a single Co adatom on one layer of pseudomorphic Co on Ru(0001); RPBE (remark: not checked against measurements; it's partly embedded in the top layer; the program warned about an electronic state; the added element's arrangement is assumed); barrier for exchange with a surface atom: 0.618 eV